When trigonal C1 N1 Nb2 in No. 164 is calculated with PET-MAD-S 1.6 (machine-learned potential), the ΔH<sub>f</sub> is -1.00 eV per atom.

When rhombohedral Mo1 O6 Ta2 V1 in No. 146 is calculated with WC (remark: doubtful: it includes the strain energy of another functional's geometry), the ΔH<sub>f</sub> is -2.16 eV per atom.